- NiCuAl2 in Fm-3m: HSE06 hybrid DFT electronic density of states near the Fermi level (within about 0.2 eV) 0.176 states/eV per atom, average Fermi velocity 13.31 10⁵ m/s
- tetragonal CoRh (110) surface in #141, 6.4 Å film: GGA-PBEsol magnetization M 1.14 μB/atom
- ZrFe4Si2 in P42/mnm, (001) surface, 7.3 Å film: r2SCAN meta-GGA surface energy per unit area 2.29 J/m^2
- RhNiCuZn in F-43m, (110) surface, 8.2 Å film: r2SCAN+rVV10 surface energy per unit area 2.06 J/m^2